Simulation summary

SbI3 (C2/m, no. 12) was studied in DD-r²SCANH with spin-orbit coupling, where its DD-r²SCANH direct–fundamental gap difference E_g,dir − E_g equals 0.08 eV.
Within DD-r²SCANH with spin-orbit coupling, Cs3BiO3 (P213) is found to have a DD-r²SCANH direct–fundamental gap difference E_g,dir − E_g of 0.00 eV.